Calculated properties

At the r²SCAN level, an In atom (neighbours O at 2.09, 2.09, 2.13, 2.20, 2.37 and 2.38 Å; nearest metal Ga at 3.25 Å; 2.84 Å from the defect) at interstitial H (charge 0; as H on metal; nearest metals In at 2.1 Å, Ga at 2.7 Å, In at 2.8 Å, In at 3.2 Å and Ga at 3.2 Å) in amorphous In-Ga mixed oxide with a molar In-to-Ga ratio of 2:1 (remark: a learned potential made the glass; the structure isn't a minimum in HSE06; this method's Ga and In couplings were 30 to 70% too small in two measured radicals; the isotropic part lacks core polarization; this form is never the stable one in HSE06) shows a ¹¹⁵In hyperfine tensor average (A_xx + A_yy + A_zz)/3 of -50.2 MHz, a ¹¹⁵In HFCC (smallest-magnitude principal component) of -45.0 MHz, a ¹¹⁵In hyperfine coupling tensor principal component (intermediate in magnitude) of -52.3 MHz and a ¹¹⁵In hyperfine coupling tensor principal component (largest in magnitude) of -53.4 MHz.
At the HSE06 on r2SCAN geometries level, an In atom (neighbours O at 2.10, 2.16, 2.19, 2.25, 2.25 and 2.43 Å; nearest metal In at 3.10 Å; 2.49 Å from the defect) at interstitial H (charge 0; as H on metal; nearest metals Zn at 1.8 Å, Zn at 1.9 Å, In at 2.5 Å, Ga at 2.8 Å and Zn at 3.4 Å) in amorphous InGaZnO4 (cooled at 3 K/ps) (remark: a learned potential made the glass; the structure isn't a minimum in HSE06; this method's Ga and In couplings were 30 to 70% too small in two measured radicals; the isotropic part lacks core polarization; this form is never the stable one in HSE06) shows a ¹¹⁵In hyperfine tensor average (A_xx + A_yy + A_zz)/3 of -96.1 MHz, a ¹¹⁵In HFCC (smallest-magnitude principal component) of -94.5 MHz, a ¹¹⁵In hyperfine coupling tensor principal component (intermediate in magnitude) of -95.1 MHz and a ¹¹⁵In hyperfine coupling tensor principal component (largest in magnitude) of -98.8 MHz.
At the r²SCAN level, an In atom (neighbours O at 2.05, 2.11, 2.18 and 2.28 Å; nearest metal Zn at 2.91 Å; 2.23 Å from the defect) at an O vacancy (charge +1; the missing O was bonded to 2 In and 1 Ga; nearest metals Ga at 1.7 Å, In at 2.2 Å, In at 2.4 Å, Ga at 3.2 Å and Zn at 3.4 Å) in amorphous In-Ga-Zn oxide (In:Ga:Zn = 3:1:2) (remark: not checked against measurements; a learned potential made the glass; it may ionize in a larger cell; this method's Ga and In couplings were 30 to 70% too small in two measured radicals; the isotropic part lacks core polarization; this form is never the stable one in HSE06) shows a ¹¹⁵In hyperfine tensor average (A_xx + A_yy + A_zz)/3 of 861 MHz, a ¹¹⁵In HFCC (smallest-magnitude principal component) of 813 MHz, a ¹¹⁵In hyperfine coupling tensor principal component (intermediate in magnitude) of 822 MHz and a ¹¹⁵In hyperfine coupling tensor principal component (largest in magnitude) of 948 MHz.
At the HSE06 on r2SCAN geometries level, an In atom (neighbours O at 2.04, 2.06, 2.07 and 2.10 Å; H at 2.30 Å; nearest metal Zn at 3.21 Å; 2.3 Å from the defect) at interstitial H (charge 0; as H on metal; nearest metals Zn at 1.7 Å, In at 2.3 Å, Zn at 2.5 Å, Ga at 2.6 Å and Ga at 3.2 Å) in amorphous indium gallium zinc oxide with an atomic ratio of In:Ga:Zn = 1:3:6 (remark: a learned potential made the glass; the structure isn't a minimum in HSE06; this method's Ga and In couplings were 30 to 70% too small in two measured radicals; the isotropic part lacks core polarization; this form is never the stable one in HSE06) shows a ¹¹⁵In hyperfine tensor average (A_xx + A_yy + A_zz)/3 of -204 MHz, a ¹¹⁵In HFCC (smallest-magnitude principal component) of -198 MHz, a ¹¹⁵In hyperfine coupling tensor principal component (intermediate in magnitude) of -203 MHz and a ¹¹⁵In hyperfine coupling tensor principal component (largest in magnitude) of -212 MHz.
At the r²SCAN level, an In atom (neighbours O at 2.08, 2.08, 2.10, 2.10 and 2.19 Å; nearest metal Ga at 2.93 Å; 4.74 Å from the defect) at an O vacancy (charge +1; the missing O was bonded to 1 In and 2 Ga; nearest metals Ga at 1.7 Å, In at 1.9 Å, Ga at 2.6 Å, Ga at 3.3 Å and In at 3.4 Å) in amorphous In-Ga oxide (In:Ga = 1:1) (remark: not checked against measurements; a learned potential made the glass; this method's Ga and In couplings were 30 to 70% too small in two measured radicals; the isotropic part lacks core polarization; this form is never the stable one in HSE06) shows a ¹¹⁵In hyperfine tensor average (A_xx + A_yy + A_zz)/3 of 46.0 MHz, a ¹¹⁵In HFCC (smallest-magnitude principal component) of 43.2 MHz, a ¹¹⁵In hyperfine coupling tensor principal component (intermediate in magnitude) of 43.5 MHz and a ¹¹⁵In hyperfine coupling tensor principal component (largest in magnitude) of 51.2 MHz.
At the HSE06 on r2SCAN geometries level, an In atom (neighbours O at 2.11, 2.15, 2.15, 2.19 and 2.25 Å; H at 2.17 Å; nearest metal Ga at 2.99 Å; 2.17 Å from the defect) at interstitial H (charge 0; as H on metal; nearest metals Zn at 1.9 Å, In at 2.2 Å, Ga at 2.2 Å, Ga at 3.1 Å and Ga at 3.3 Å) in amorphous indium gallium zinc oxide with an atomic ratio of In:Ga:Zn = 1:3:2 (remark: a learned potential made the glass; the structure isn't a minimum in HSE06; this method's Ga and In couplings were 30 to 70% too small in two measured radicals; the isotropic part lacks core polarization; this form is never the stable one in HSE06) shows a ¹¹⁵In hyperfine tensor average (A_xx + A_yy + A_zz)/3 of -231 MHz, a ¹¹⁵In HFCC (smallest-magnitude principal component) of -224 MHz, a ¹¹⁵In hyperfine coupling tensor principal component (intermediate in magnitude) of -231 MHz and a ¹¹⁵In hyperfine coupling tensor principal component (largest in magnitude) of -237 MHz.
At the HSE06 on r2SCAN geometries level, an In atom (neighbours O at 2.07, 2.08, 2.12, 2.14 and 2.18 Å; nearest metal Zn at 2.87 Å; 5.19 Å from the defect) at an O vacancy holding one H (charge 0; as H on metal; the missing O was bonded to 1 In and 2 Ga; nearest metals Ga at 1.9 Å, In at 2.6 Å, Ga at 2.7 Å, In at 3.0 Å and In at 3.6 Å) in amorphous indium gallium zinc oxide with an atomic ratio of In:Ga:Zn = 1:2:1 (remark: not checked against measurements; a learned potential made the glass; this method's Ga and In couplings were 30 to 70% too small in two measured radicals; the isotropic part lacks core polarization; this form is never the stable one in HSE06) shows a ¹¹⁵In hyperfine tensor average (A_xx + A_yy + A_zz)/3 of 44.1 MHz, a ¹¹⁵In HFCC (smallest-magnitude principal component) of 38.1 MHz, a ¹¹⁵In hyperfine coupling tensor principal component (intermediate in magnitude) of 39.3 MHz and a ¹¹⁵In hyperfine coupling tensor principal component (largest in magnitude) of 55.0 MHz.
At the HSE06 on r2SCAN geometries level, the metal with the most spin at an O vacancy (charge +1) in amorphous In-Ga mixed oxide with a molar In-to-Ga ratio of 1:2 (remark: not checked against measurements; a learned potential made the glass; this method's Ga and In couplings were 30 to 70% too small in two measured radicals; the isotropic part lacks core polarization; such forms are almost never the stable ones; some sites may ionize in a larger cell) shows an isotropic ¹¹⁵In hyperfine coupling (mean over 6 sites where that is In) of 3813 MHz, an isotropic part of the ¹¹⁵In hyperfine tensor (lowest across 6 sites where the atom concerned is In) of 1784 MHz, a maximum ¹¹⁵In a_iso across the 6 sites where that metal is indium of 6527 MHz, a scatter (1σ) of the isotropic ¹¹⁵In hyperfine coupling (over 6 sites where that is In) of 1830 MHz, an isotropic ⁶⁹Ga hyperfine coupling (mean over 19 sites where that is Ga) of 1906 MHz and an isotropic ⁶⁹Ga hyperfine coupling (lowest of 19 sites where that is Ga) of 941 MHz.
According to LAK on r2SCAN geometries, an In atom (neighbours O at 2.08, 2.13, 2.14, 2.25, 2.27 and 2.33 Å; nearest metal Ga at 3.18 Å; 4.26 Å from the defect) at an O vacancy holding one H (charge 0; as H on metal; the missing O was bonded to 1 In and 2 Ga; nearest metals In at 1.8 Å, Ga at 1.9 Å, Ga at 2.4 Å, Zn at 2.8 Å and In at 3.0 Å) in amorphous indium gallium zinc oxide with an atomic ratio of In:Ga:Zn = 2:3:1 (remark: not checked against measurements; a learned potential made the glass; the isotropic part lacks core polarization; this form is never the stable one in HSE06) has a ¹¹⁵In hyperfine tensor average (A_xx + A_yy + A_zz)/3 of 58.5 MHz, a ¹¹⁵In HFCC (smallest-magnitude principal component) of 56.2 MHz, a ¹¹⁵In hyperfine coupling tensor principal component (intermediate in magnitude) of 56.3 MHz and a ¹¹⁵In hyperfine coupling tensor principal component (largest in magnitude) of 62.9 MHz.
According to LAK on r2SCAN geometries, an In atom (neighbours O at 2.08, 2.14, 2.16, 2.17 and 2.19 Å; H at 2.43 Å; nearest metal Zn at 3.05 Å; 2.43 Å from the defect) at interstitial H (charge 0; as H on metal; nearest metals Zn at 1.7 Å, Zn at 1.8 Å, In at 2.4 Å, Zn at 3.2 Å and In at 3.3 Å) in amorphous In-Zn mixed oxide with a molar In-to-Zn ratio of 1:1 (remark: a learned potential made the glass; the structure isn't a minimum in HSE06; the isotropic part lacks core polarization; this form is never the stable one in HSE06) has a ¹¹⁵In hyperfine tensor average (A_xx + A_yy + A_zz)/3 of -40.4 MHz, a ¹¹⁵In HFCC (smallest-magnitude principal component) of -37.9 MHz, a ¹¹⁵In hyperfine coupling tensor principal component (intermediate in magnitude) of -40.9 MHz and a ¹¹⁵In hyperfine coupling tensor principal component (largest in magnitude) of -42.4 MHz.
According to HSE06 on r2SCAN geometries, an In atom (neighbours O at 2.10, 2.11, 2.14, 2.19, 2.20 and 2.33 Å; nearest metal Ga at 3.01 Å; 4.39 Å from the defect) at interstitial H (charge 0; as H on metal; nearest metals Zn at 1.7 Å, Zn at 2.3 Å, Ga at 2.9 Å, Ga at 3.2 Å and Ga at 3.3 Å) in amorphous indium gallium zinc oxide with an atomic ratio of In:Ga:Zn = 3:2:1 (remark: a learned potential made the glass; the structure isn't a minimum in HSE06; this method's Ga and In couplings were 30 to 70% too small in two measured radicals; the isotropic part lacks core polarization; this form is never the stable one in HSE06) has a ¹¹⁵In hyperfine tensor average (A_xx + A_yy + A_zz)/3 of 18.1 MHz, a ¹¹⁵In HFCC (smallest-magnitude principal component) of 13.9 MHz, a ¹¹⁵In hyperfine coupling tensor principal component (intermediate in magnitude) of 14.7 MHz and a ¹¹⁵In hyperfine coupling tensor principal component (largest in magnitude) of 25.7 MHz.
According to LAK on r2SCAN geometries, an In atom (neighbours O at 2.07, 2.10, 2.11 and 2.33 Å; nearest metal In at 3.09 Å; 2.16 Å from the defect) at an O vacancy holding one H (charge 0; as H on metal; the missing O was bonded to 4 In; nearest metals In at 2.0 Å, In at 2.2 Å, In at 2.2 Å, In at 2.7 Å and Zn at 3.6 Å) in amorphous In-Zn mixed oxide with a molar In-to-Zn ratio of 2:1 (remark: not checked against measurements; a learned potential made the glass; it may ionize in a larger cell; the isotropic part lacks core polarization; this form is never the stable one in HSE06) has a ¹¹⁵In hyperfine tensor average (A_xx + A_yy + A_zz)/3 of 1196 MHz, a ¹¹⁵In HFCC (smallest-magnitude principal component) of 1149 MHz, a ¹¹⁵In hyperfine coupling tensor principal component (intermediate in magnitude) of 1152 MHz and a ¹¹⁵In hyperfine coupling tensor principal component (largest in magnitude) of 1287 MHz.